HISS run on an O vacancy near the interface of monoclinic HfO2(001) on amorphous SiO2, 3.4 Å into the amorphous SiO2 from interface 1, at a site bonded to 2 Si (remark: one site in one model; shallow levels aren't counted) finished: most stable charge state for EF at the valence band maximum of monoclinic HfO2 = 2 e, stable charge state at EF = E_CBM of monoclinic HfO2 = 0.00 e